Simulation summary

Q: What does r²SCAN+rVV10 give for AlGaAg₂S₄ [I-4, tetragonal]?
A: The average volume per atom is 21.1 Å3/atom.

Q: What does r2SCAN give for Ir₂MgO₆ [P4₂/mnm, tetragonal]?
A: The average volume per atom is 10.5 Å3/atom.

Q: What does HSE06 give for Ca2TiO4 [P4122]?
A: The average volume per atom is 13.5 Å3/atom.

Task: estimate the HSE06+D3 result for ZnBiRbTe₃ [Cmcm, orthorhombic].
Answer: average volume per atom 32.3 Å3/atom